Simulation summary

compound & system & functional & remark & mean electron mass [electron masses] \\
\hline
alpha-UCdO4 & under biaxial strain of +4.5% in the (0001) plane & DFT-HSE06 & doubtful & 3.65 \\